Calculated properties

R-stacked bilayer BN switching from Ab Bc to Ab Ca stacking by interlayer sliding, with +2% biaxial strain applied, stacking notation starts at the bottom, capitals mark anions by optB86b-vdW (remark: not checked against measurements; sensitive to the choice of valence shells) => shear domain wall energy (Frenkel-Kontorova model) 0.732 eV/nm, EDW (tensile wall, FK model) 1.133 eV/nm, tensile DW width (FK model) 10.08 nm